Simulation summary

Formula & System & Theory & Remark & Result \\
\hline
bare monoclinic HfO2(-111) & N atom (in C2H6N; bonded to 2 C, and to Hf of the surface) of the adsorbed product of the step Hf(NMe2)4 → Hf(NMe2)3* + NMe2*, coverage 0.76 per nm² & r2SCAN+rVV10 & the product may have lower forms & bond length N-C 1.45 Å; bond length N-Hf (to the surface) 2.08 Å; height above the adsorbate-free surface's top heavy atom 1.3 Å \\
amorphous In-Ga mixed oxide with a molar In-to-Ga ratio of 3:1 & In atom (with a share of the trapped electrons; neighbours O at 2.10, 2.17, 2.20 and 2.47 Å; nearest metal In at 2.86 Å; 2.66 Å from the defect) at interstitial H (charge -1; as a hydroxyl; nearest metals Ga at 2.4 Å, Ga at 2.5 Å, In at 2.7 Å, Ga at 2.8 Å and In at 3.0 Å) & LAK on r2SCAN geometries & such values missed their lab check, which had only other elements; a learned potential made the glass; it may ionize in a larger cell; metals trap two of the electrons, and in HSE06 such forms are almost never as stable as charge +1; includes a lasting rearrangement of the glass & quadrupole coupling C_Q of ¹¹⁵In -249 MHz; field-gradient asymmetry η 0.37 \\
isolated Mn⁰–Pd⁰ atom pair & lowest state found, impact parameter b = 0, vs. E$_{cm}$ & scalar-relativistic PBE0 & not checked against measurements & distance of closest approach (at 1000 eV) 0.602 Å; distance of closest approach (at 3000 eV) 0.4226 Å \\
MoOI$_{3}$* → MoI$_{3}$* + O* on the Si-terminated (10$\bar{1}$1) surface of hexagonal MoSi$_{2}$ & - & harmonic transition-state theory on optB88-vdW//rev-vdW-DF2 & the same calculation in rev-vdW-DF2 missed its lab check on barriers; the surface itself rearranges; the saddle has no imaginary mode on a rigid slab & log10 of the forward rate constant in s⁻¹ (200 °C) 4.9; log10 of the forward rate constant in s⁻¹ (300 °C) 6.3; log10 of the forward rate constant in s⁻¹ (400 °C) 7.2; log10 of the backward rate constant in s⁻¹ (300 °C, per site at unit coverages) 5.4 \\